Ta3SI7 (Cm) by r2SCAN -> electronic permittivity by r2SCAN 7.68
orthorhombic thallium indium fluoride (TlInF4) (Cmcm) by r2SCAN -> electronic permittivity by r2SCAN 2.53
tetragonal AgGaSi2P4 (I-4) by r2SCAN -> electronic permittivity by r2SCAN 11.22
monoclinic Li7Si2O6(AsO4) (Cm) by r2SCAN -> electronic permittivity by r2SCAN 2.62